[r2SCAN fit to orders, mean field] EuSO4 (europous sulfate) (space group I4_1/a), transition: Curie: mean-field Curie temperature by the fit to orders = 15 K